Calculated properties

Ziman's formula (on r²SCAN's electron-phonon coupling, with PBEsol's spin-orbit correction) predicts that orthorhombic Ag3Au4 [Immm, no. 71] has a (1/ρ)(dρ/dT) of the phonon-limited resistivity at 300 K in r2SCAN with any SOC correction of 0.343 % per K.
Ziman's formula (on r²SCAN's electron-phonon coupling, with PBEsol's spin-orbit correction) predicts that tetragonal Y5Ag2Bi [I4/mcm, no. 140] has a (1/ρ)(dρ/dT) of the phonon-limited resistivity at 300 K in r2SCAN with any SOC correction of 0.344 % per K.